First-principles data

Task: estimate the r2SCAN result for the recoil ejection of O from the surface of fluorinated monoclinic HfO2(-111), with 18.3 F per nm² (kick 50° from the outward normal at a random open azimuth to the O atom, which has 3 O-Hf bonds to the surface and lies 1.84 Å below the highest atom, 1.31 nm² cell at 0 K).
Answer: mean d_O-Hf to the surface prior to the kick 2.04 angstrom, net Bader charge of the kicked oxygen atom prior to recoil -1.24 e and average QTAIM charge of the Hf atoms directly bonded to it before the impulse 2.72 e